DFT results

rev-vdW-DF2 run on α-cristobalite SiO2(101) with 4.9 single silanols per nm², band of the symmetric La-O stretch of OH bonded to La (one mode per cell) at the reacting site before the step La-O-H* + Hf(NMe2)4 → La-O-Hf(NMe2)3* + HNMe2 (earlier: LaCp3 binds at O-H and loses Cp as CpH, then H2O replaces the grafted group's Cp with OH, releasing CpH (twice)), 1.6 nm² cell (remark: other bonds also changed, which the equation doesn't show) finished: avg. bond length (stretching bonds) = 2.229 Å